Sn2Ag5 (space group P4/mmm) was studied in MACE-MPA-0 (machine-learned potential), where its shear modulus (Hill average) equals 8.44 GPa, its Young's modulus (Hill average) equals 24.15 GPa, its elastic constant C11 equals 72.26 GPa, its elastic constant C12 equals 44.34 GPa, its elastic constant C13 equals 59.16 GPa and its elastic constant C33 equals 60.69 GPa.
GaAgS2 (space group P3m1) (-3% uniaxial strain along [11-20]) was studied in DFT (LDA), where its hole mass (harmonic mean over directions) equals 0.609 m_e, its energy relative to the unstrained cell equals 5.630 meV/atom and its uniaxial stress, positive in tension equals -1.307 GPa.
AlPt2Mn (space group Cmmm) was studied in rVV10 (remark: not the ground state), where its net magnetic moment equals 1.04 μB/atom.
C2H9N11O8 (space group C2/c) (at 0.5 GPa) was studied in r2SCAN+rVV10, where its hole mass (harmonic mean over directions) equals 5.355 m_e.
MgHgSeTe (space group P3m1) was studied in PET-MAD-S 1.6 (machine-learned potential) (remark: without LO-TO splitting), where its highest zone-center phonon frequency equals 311 cm-1.
V3WS2Se6 (space group P3m1) (on the lattice of WMo3S2Se6) was studied in r2SCAN+rVV10, where its theoretical band gap equals 0.00 eV.
Within rVV10, C6H14AgN4O12 (space group P-1) is found to have a volume of 9.3 Å³/atom.
Within PET-OMat-S (machine-learned potential), TiSi (space group Cmmm) is found to have a lowest optical phonon at the zone centre (negative if imaginary) of 143.6 cm⁻¹.
NiAl5 (space group P-3m1) was studied in rev-vdW-DF2, where its theoretical band gap equals 0.00 eV.
Within DFT-HSE06, SnCu2MgTe4 (space group Amm2) is found to have a density of states within about 0.2 eV of the Fermi level of 0.122 states/eV per atom.
URbO3Cl (space group P21/m) (+1% uniaxial strain along [100]) was studied in PBEsol+SOC, where its energy relative to the unstrained cell equals 0.283 meV/atom and its uniaxial stress, positive in tension equals 0.448 GPa.
Within HSEsol, Mn2CoFe3 (space group C2/m) (+1.6% biaxial strain in the (001) plane, other dimensions held) is found to have a density of states within about 0.2 eV of the Fermi level of 0.390 states/eV per atom, a spin polarisation near the Fermi level of -46.77 % and a largest spin moment on one atom of 3.579 μB.
mu-Co7Nb6 (-1% uniaxial strain along [0001]) was studied in DFT-PBEsol, where its net magnetic moment equals 0.09 μB/atom.
PbInSb (space group P63mc) (+1.5% biaxial strain in the (0001) plane) was studied in DFT-PBEsol (remark: doubtful), where its density of states within about 0.2 eV of the Fermi level equals 0.422 states/eV per atom.
Within r2SCAN+D3(BJ), SiCl2F3I (space group Cmce) is found to have a volume of 22.5 Å³/atom.
MgCdSn4O6 (space group Pm) was studied in MACE-MPA-0 (machine-learned potential), where its volume equals 18.9 Å³/atom.